HSE06 run on wurtzite gallium mononitride [P63mc], vacancy–In complex (V_{N}–In_{Ga}), charge +2, spin 1/2, about Cs symmetry, nucleus: Ga with 4 N at 1.92 to 1.99 Å, 6.33 Å from the atom with the most spin, mean of 2 alike finished: quadrupole coupling eQVzz/h of ⁶⁹Ga = 14.8 MHz, field-gradient asymmetry η = 0.49, net spin on the atom (in its Voronoi cell) = 0.002 electrons, net s spin on the atom (in its PAW sphere) = 0.001 electrons, net p spin on the atom (in its PAW sphere) = 0.001 electrons, net d spin on the atom (in its PAW sphere) = 0.001 electrons
DD-PBE0 on HSE06 geometries run on monoclinic gallium sesquioxide, Ag on the Ga site, charge +1, spin 1/2, on the Ga site with 6 O at a mean 2.00 Å, about C1 symmetry, nucleus: Ga with 6 O at 1.93 to 2.04 Å, 4.97 Å from the atom with the most spin finished: quadrupole coupling eQVzz/h of ⁶⁹Ga = 11.2 MHz, net spin on the atom (in its Voronoi cell) = -0.001 electrons